Computed values

With r²SCAN, we obtain for Mo1 Nb1 (P2/m) a shortest Mo–X distance (X any atom) of 2.664 Å.